Simulation summary

compound & functional & smallest distance between two W atoms [angstrom] \\
\hline
Σ27 (552)[1-10] symmetric tilt grain boundary in bcc W & DFT-r2SCAN & 2.46 \\